Simulation summary

When orthorhombic Th8Co5Si9 (Amm2, no. 38) is calculated with DFT-r2SCAN, the volume is 21.1 Å^3/atom.
When orthorhombic Mg6AsPN2 (Imm2, no. 44) is calculated with r2SCAN+rVV10, the magnetic moment is 0.00 μB per atom.
When monoclinic Nb4MoO13 (Pm, no. 6) is calculated with DFT-r2SCAN, the density ρ is 4.43 g/cm³ and the cohesive energy (E_coh) is 6.49 eV per atom.
When orthorhombic Al2HfO5 (Cmcm, no. 63) is calculated with HSEsol, the calculated smallest direct band-gap energy Eg,dir is 6.81 eV, the density ρ is 5.99 g/cm³ and the energy relative to the most stable decomposition products is 105 meV per atom.
When orthorhombic Ba2ScIrO3 (010) (Cmcm, no. 63) is calculated with DFT-r2SCAN, the work function Φ is 2.54 eV.
When cubic TcSb (P2_13, no. 198) is calculated with DFT-HSE06, the calculated bandgap is 1.19 eV.
We ran DFT-r2SCAN on orthorhombic Co2HfGe (Pnma, no. 62) and found that its volume is 14.1 Å^3/atom.
When the (10-12) surface of Ca2PtCuAs2 (P-6m2) is calculated with DFT-r2SCAN (remark: on the PtAs side of (10−12), C next to Ca and Pt, H to Pt), the Ea(CH4(g) dissociative adsorption, r2SCAN) is 0.68 eV, the energy barrier for CH4 dissociation from the molecularly adsorbed state (r²SCAN) is 0.83 eV, the energy of the CH4 dissociation transition state with the r2SCAN functional is 0.68 eV and the final-state energy for CH4 dissociation onto adjacent sites (r2SCAN) is -0.36 eV.
When chalcocyanite (CuSO4) is calculated with r2SCAN+rVV10, the magnetic moment is 0.00 μB per atom.
When tetragonal Ru2Ga2Ge (I4mm, no. 107) is calculated with DFT-r2SCAN, the density ρ is 9.89 g/cm³, the cohesive energy (E_coh) is 4.74 eV per atom and the density of states at the Fermi level is 0.197 per eV per atom.
We ran DFT-r2SCAN on hexagonal CaAl12O19 (0001) (P6_3/mmc, no. 194) (remark: may be polar) and found that its surface energy γ is 1.83 J/m².
We ran DD-r2SCANH with spin-orbit coupling on monoclinic Pb3CdS4 (C2/m, no. 12) and found that its calculated bandgap is 1.02 eV.
When monoclinic HgCdGa3As3Se2 (Cc, no. 9) is calculated with DFT-r2SCAN, the density ρ is 6.00 g/cm³, the energy relative to the most stable decomposition products is 32 meV per atom and the cohesive energy (E_coh) is 2.83 eV per atom.
When rhombohedral RhBO3 (10-14) (R-3c, no. 167) (slab: large) is calculated with the study of adsorption in HSE06 (starting from r2SCAN's structures), the ΔE_ads(NH3) at the HSE06 level is -2.21 eV.
We ran r2SCAN+rVV10 on CuCrP2S6 (P21/c) and found that its elastic shear modulus is 23 GPa and its tensile modulus is 57 GPa.
When orthorhombic GaOF (Pnma, no. 62) is calculated with optB86b-vdW, the magnetic moment is 0.00 μB per atom.